First-principles data

[MS2] BVO4 (I-4, no. 82), under an applied pressure of 4 GPa: CBM effective mass = 3.12 m0
[LAK] ordered InGa0.5Al0.5O3 (Cm, no. 8), biaxial ε∥ = +1%, (001) plane: CBM effective mass = 0.26 m0
[TPSS] Ga4Cl7 (R-3m), at 4 GPa: CBM effective mass = 0.56 m0
[AM05] VTaO5 (P2_1/m, no. 11) (remark: doubtful): CBM effective mass = 2.76 m0
[rSCAN] ordered Si0.5Ge0.5 (P3m1, no. 156), shear strain of +1.5% between the [1-100] and [0001] directions: CBM effective mass = 0.24 m0
[DFT (PBE)] SnRbCsBr2Cl4 (I-4m2, no. 119), shear strain of +3% between the [100] and [001] directions (remark: doubtful: the differences between the cells may be largely numerical noise or rounding): CBM effective mass = 0.55 m0
[DFT (PBE)] Ta2Li16N8O (R-3, no. 148), biaxial ε∥ = -1.5%, (0001) plane: CBM effective mass = 0.80 m0
[DFT (PBE)] CsCl-type CsAu (Pm-3m), -1.2% uniaxial strain along [001] (remark: doubtful): CBM effective mass = 0.27 m0
[DFT (PBE)] ordered Al0.75Ga0.25P (P-43m, no. 215), biaxial ε∥ = +1.6%, (111) plane (remark: doubtful): CBM effective mass = 0.44 m0
[DFT (PBE)] Tl3BiF6 (Fm-3m): CBM effective mass = 0.83 m0
[GLLB-SC] ordered In0.5Ga0.5P0.75As0.25 (Pmm2, no. 25): CBM effective mass = 0.09 m0
[DFT (r2SCAN)] Ga4Y3N7 (C2/m, no. 12) (remark: doubtful): CBM effective mass = 0.23 m0
[DFT (PBE)] CoVSi (F-43m, no. 216): CBM effective mass = 0.36 m0
[PBE+D3] SiO2 (C2, no. 5): CBM effective mass = 3.69 m0; vs observed: SiO2 (amorphous): electron mass 0.5 m_e (film, tunnelling effective mass, thermally grown thin oxide, Fowler-Nordheim tunnelling)
[DFT (r2SCAN)] tetragonal WO3 (P4/ncc, no. 130), biaxial ε∥ = +3.6%, (001) plane (remark: doubtful): CBM effective mass = 0.27 m0; vs observed: unstrained WO3 (P21/c): electron mass 0.9 m_e (298 K, approximate value)
[vdW-DF-cx] Hf2Au2Rb2PN3 (Fmm2, no. 42): CBM effective mass = 0.36 m0
[revTPSS] ordered Ta0.5Nb0.5N (Imm2, no. 44): CBM effective mass = 0.45 m0
[RPBE] ordered In0.5GaAl0.5O3 (R3, no. 146): CBM effective mass = 0.26 m0
[rev-vdW-DF2] K2TaNbO6 (R3m), -2.25% biaxial strain in the (0001) plane: CBM effective mass = 0.43 m0
[DFT (r2SCAN)] Hf2ScKO6 (Pmm2, no. 25): CBM effective mass = 0.97 m0
[DFT (PBE)] WMo2S4Se2 (P3m1): CBM effective mass = 0.63 m0
[revPBE] Au2LiLa3O6 (C2/m, no. 12): CBM effective mass = 2.01 m0
[DFT (PBEsol)] Ag2TaNbO6 (R3), +1.5% biaxial strain in the (0001) plane: CBM effective mass = 0.69 m0
[LAK] scheelite-type ReAgO4: CBM effective mass = 1.12 m0
[non-SCC DFTB+LJ (tight binding)] 3R-MoS2, +1.6% [11-20] uniaxial strain (remark: doubtful): CBM effective mass = 0.86 m0; vs observed: MoS2 (P63/mmc): electron mass 0.85 m_e (approximate, electron-doped surface layer, density of order 1e13 cm-2, ARPES)
[SCAN] AlScYN3 (C2/m, no. 12), under an applied pressure of 1.5 GPa: CBM effective mass = 0.33 m0
[PBEsol+D3(BJ)] Bi2Te2Se, nanosheet, +0.8% equibiaxial in-plane strain: CBM effective mass = 0.09 m0
[WC] half-Heusler FeTaSb (F-43m, no. 216), biaxial ε∥ = -1%, (001) plane (remark: doubtful): CBM effective mass = 0.32 m0
[DFT (r2SCAN)] Sc2AsPO8 (I-4m2, no. 119), +1% [100] uniaxial strain (remark: doubtful): CBM effective mass = 0.89 m0
[DFT (r2SCAN)] K3Cd2Cl7 (I4/mmm), -2.25% biaxial strain in the (100) plane: CBM effective mass = 0.46 m0
[DFT (PBEsol)] ordered YScAl0.5In0.5N3 (P2/m, no. 10), biaxial ε∥ = -1.5%, (001) plane: CBM effective mass = 0.35 m0
[DFT (PBEsol)] Tl3AsS3 (R3m, no. 160), shear strain of +2.25% between the [0001] and [11-20] directions: CBM effective mass = 0.31 m0